DFT results

Within r2SCAN+U+rVV10, RbBaFe2Br8 in P-1 is found to have an unsigned quadrupole coupling constant (QCC) of Ba of 32.5 MHz, a maximum barium nuclear quadrupole resonance (NQR) frequency of 17.2 MHz, an electric field gradient Vzz at Fe of 9.80 ×10²¹ V/m² and a ηQ(Fe) of 0.29.

Within DFT-r2SCAN, ScWMo4 in C2/m is found to have a modulus of rigidity (G) of 99.0 GPa, a Young's modulus of elasticity of 258 GPa, a Poisson's ratio of 0.30, a D_calc of 10.4 g cm⁻³, a bulk modulus B of 216 GPa and a universal anisotropy index A^U of 0.19.

Within DFT-r2SCAN, Hf5Sn2C3 in R-3m is found to have a calculated band gap including spin-orbit coupling of 0.00 eV.

Within DFT-r2SCAN, LaPdAuSn2 in P21/m is found to have a number of electrons in occupied 5d states per La atom of 2.0, a centroid of the occupied La 5d PDOS (EF = 0) of -2.26 eV, a number of electrons in occupied 4f states per La atom of 0.2, a centroid of the occupied La 4f PDOS (EF = 0) of -1.68 eV, a number of electrons in occupied 4d states per Pd atom of 9.3 and a centroid of the occupied Pd 4d PDOS (EF = 0) of -3.23 eV.